First-principles data

compound  space group  system  functional  remark  result  observed
Be2AsP7  P1  -  DFT (PBEsol)  -  G_VRH 40.55 GPa; Hill Young's modulus EH 98.22 GPa; polycrystalline Poisson's ratio ν (Hill average) 0.211; polycrystalline longitudinal elastic wave velocity vl 6.061 km s⁻¹; S-wave velocity of the polycrystalline material 3.668 km s⁻¹  -
NbCoGa2  P4/mmm, #123  -  AM05  -  net magnetic moment μ 0.07 Bohr magnetons per atom  -
Mg2La2CuAgP4  Cm, #8  -  hybrid DFT (HSE06)  -  maximum zone-centre vibrational frequency of the computational cell 341.2 cm^-1; E_mix (ref. MgLaCuP2 and MgLaAgP2, both P3m1) 0.418 meV per atom  -
Hg2SeTe  P3m1, #156  uniaxial strain ∥ [1-100]: +0.75%  DFT (r2SCAN)  -  E(ε) − E(0) 0.151 meV per atom; uniaxial tensile stress (negative in compression) 0.227 GPa  -
CrAg3S4  P-43m, #215  cell parameters taken from CrAg3Se4  DFT (r2SCAN)  -  mean density of states in a window of roughly ±0.2 eV centred on EF 0.619 states/eV per atom; spin polarisation near the Fermi level 47.37 %; largest local magnetic moment (spin contribution) 1.785 μ_B  -
TaTi2W3  P4/mmm, #123  -  DFT (PBEsol)  -  stiffness matrix element C33 297.6 GPa; stiffness matrix element C44 57.75 GPa; ħω_p (directional average) 7.622 eV; intraband plasma frequency ωp (E ∥ ab) 7.836 eV; Drude ħω_p (c-axis component) 7.174 eV; orientationally averaged ρλ figure of merit 4.777 10⁻¹⁶ Ω m²  -
Zr3N  P6322, #182  -  HSE12s  -  calculated band gap Eg 0.00 eV  -
NiZrO3  R-3, #148  +1% (10-10) biaxial strain  MACE-MPA-0 (machine-learned potential)  -  E(ε) − E(0) 1.693 meV per atom; average in-plane stress (tensile positive) 2.265 GPa  -
CoAlSi  P21/m  at 3 GPa  hybrid DFT (HSE06)  -  calculated band gap Eg 0.00 eV  -
Cr2Co  Fd-3m  -  DFT (r2SCAN)  doubtful: the average over energy may be far from the value at the Fermi level itself, and can even change the other way  mean density of states in a window of roughly ±0.2 eV centred on EF 0.932 states/eV per atom  -
SrO2  Cmcm  -  hybrid DFT (HSE06)  -  ΔEf -1.89 eV atom⁻¹  SrO2 (I4/mmm): formation enthalpy -153.6 kcal/mol (298 K)
GaAl2P3  P3m1, #156  -  PET-OMAD-S+D3(BJ) (machine-learned potential)  -  volume per atom 19.8 Å³/atom  -
Ta4W  R-3m, #166  -4.5% strain along the [11-20] axis, no transverse cell relaxation  DFT (r2SCAN)  -  mean density of states in a window of roughly ±0.2 eV centred on EF 0.972 states/eV per atom; E(ε) − E(0) 37.01 meV per atom; uniaxial tensile stress (negative in compression) -15.72 GPa  -
Zr2Fe2Al  Immm  +1.5% uniaxial strain along [100]  hybrid DFT (HSE06)  -  volume per atom 16.0 Å³/atom  -
AgSn  P21/m  -  DFT-LDA  -  volume per atom 20.9 Å³/atom  -
RbKLiAs  P21/m, #11  -  DFT (PBEsol)  -  B0 17 GPa  -
In5N2PAs2  R3m, #160  -  DFT-LDA  doubtful: it includes the strain energy of another functional's geometry  ΔEf 0.01 eV atom⁻¹  -
CsRbLa2O4  P-6m2, #187  +3% (0001) biaxial strain  revM11  -  calculated direct band gap 9.617 eV  -
BaZnO2 (barium zinc oxide)  Cmcm, #63  -0.5% (001) biaxial strain  hybrid DFT (HSE06)  -  unit cell dimension a 3.459 Å; b 11.92 Å; c lattice constant 5.998 Å; density 6.302 g/cm^3; mean NN distance 2.176 Å; d_min(Ba–first shell) 2.739 Å  -
Y2ZrScP2  Immm  -  hybrid DFT (HSE06)  -  volume per atom 20.8 Å³/atom  -
Ba2ZnAl  R3m, #160  -  hybrid DFT (HSE06)  without LO-TO splitting  highest-frequency Γ mode without LO–TO splitting 187 cm^-1  -
Sc2PN  P4/mmm, #123  -  RPA@r²SCAN  doubtful: the cell and its end members may not have kept one structure  E_mix (ref. ScN and ScP, both Fm-3m) 433.3 meV per atom  -
Hg3ZnSe2Te2  Amm2, #38  -  hybrid DFT (HSE06)  -  calculated band gap Eg 0.25 eV  -
PtN2O2  R-3m, #166  -  BEEF-vdW  doubtful  hole effective mass mh* harmonically averaged over directions 4.068 m_e  -
wurtzite SiGe  P63mc, #186  [11-20], [0001] shear strain component = +2.4%  hybrid DFT (HSE06)  -  mean NN distance 2.393 Å; d_min(Si–first shell) 2.393 Å; longest Si bond length in the first coordination shell 2.416 Å  -
Ti4TaWAl6  C2/m  -  MACE-MPA-0 (machine-learned potential)  -  G_VRH 62.69 GPa; Hill Young's modulus EH 165.4 GPa; maximum zone-centre vibrational frequency of the computational cell 301.7 cm^-1; E_mix (ref. Ti2TaAl3 and Ti2WAl3, both Cmmm) 11.18 meV per atom; polycrystalline Poisson's ratio ν (Hill average) 0.319; polycrystalline longitudinal elastic wave velocity vl 6.159 km s⁻¹  -
BaPdSiGe2  I4mm, #107  +3% (100) biaxial strain  MACE-MPA-0 (machine-learned potential)  without LO-TO splitting  highest-frequency Γ mode without LO–TO splitting 237 cm^-1  -
SrAuSb  P-6m2, #187  -  SevenNet-l3i5 (machine-learned potential)  -  B0 38 GPa  -
Pd9AlIn2  Immm, #71  +2.4% (001) biaxial strain  DFT (r2SCAN)  -  longest In bond length in the first coordination shell 2.900 Å; out-of-plane strain ε⊥ for the (001) orientation -3.271 %  -
V5Al  Cmmm  -  SevenNet-l3i5 (machine-learned potential)  -  B0 152 GPa  -
ZrSi4C5  P3m1  on the lattice of TiSi4C5  RS-DDH  -  calculated band gap Eg 1.59 eV  -
Ta2CdC  P63/mmc  -  PET-MAD-S 1.6 (machine-learned potential)  -  volume per atom 15.3 Å³/atom  -